Simulation summary

r²SCAN predicts that Si0.75Zn0.16B0.09O1.795 glass (remark: a learned potential made the glass) has a static dielectric constant ε_0 of 4.82. r²SCAN gives Si0.89Ca0.11O1.89 glass (remark: a learned potential made the glass) a static dielectric constant ε_0 of 5.01.